Relaxed structures from a DFT study of the aqueous oxidation of the Ge-H bond of Ge(GeH3)3-H (a cluster model of germanium) by H2O2 with HCl; 3 further explicit waters, its parts already together, one-step oxidation

They can include metastable forms and fragments. Learned potentials proposed many of the starting structures.

The reactants' complex (1 Cl, 4 Ge, 19 H and 5 O atoms, singlet), relaxed in B3LYP-D4 in a continuum of water:
29
pbc="F F F"
Ge 2.789 -1.033 -0.897
Ge 0.548 -0.315 -1.537
Ge 0.324 2.1 -1.292
Ge 0.091 -0.967 -3.842
H -0.483 -1.014 -0.62
O -1.229 1.79 2.171
O -1.956 1.376 3.344
Cl -2.593 -1.607 2.693
O -2.833 0.618 0.433
O 0.996 0.538 2.221
O 0.404 -1.87 2.073
H 3.235 -0.374 0.426
H 3.804 -0.635 -1.99
H 2.852 -2.565 -0.714
H 0.864 2.582 0.071
H 1.132 2.813 -2.398
H -1.149 2.544 -1.414
H 0.221 -2.495 -4.026
H 1.093 -0.283 -4.796
H -1.335 -0.553 -4.267
H 0.106 1.058 2.169
H -2.079 0.394 3.215
H -2.86 -0.21 0.965
H -2.35 0.378 -0.374
H -1.813 1.479 1.407
H 1.528 0.795 1.445
H 0.77 -0.506 2.133
H -0.576 -1.873 2.249
H 0.496 -2.165 1.151

The products' complex (1 Cl, 4 Ge, 19 H and 5 O atoms, singlet), relaxed in B3LYP-D4 in a continuum of water:
29
pbc="F F F"
Ge -1.607 3.279 1.39
Ge -1.205 0.912 0.943
Ge -3.102 -0.314 0.009
Ge 0.034 -0.248 2.704
H 1.005 0.949 -0.267
O 0.023 1.012 -0.545
O -0.292 -0.78 -2.287
Cl 3.217 -2.14 -0.593
O 2.245 -0.93 -3.338
O 0.145 -2.83 -0.528
O 2.503 0.795 0.128
H -0.272 3.977 1.715
H -2.249 3.946 0.159
H -2.557 3.404 2.596
H -2.741 -1.795 -0.198
H -4.264 -0.202 1.013
H -3.518 0.315 -1.333
H 0.388 -1.683 2.273
H -0.863 -0.3 3.956
H 1.328 0.519 3.037
H -0.127 0.286 -1.286
H -0.242 -1.579 -1.703
H 2.76 -0.146 -0.05
H 2.648 -1.297 -2.515
H 2.662 -0.062 -3.451
H -0.194 -2.525 0.328
H 1.118 -2.671 -0.478
H 0.573 -0.789 -2.769
H 2.586 0.901 1.089
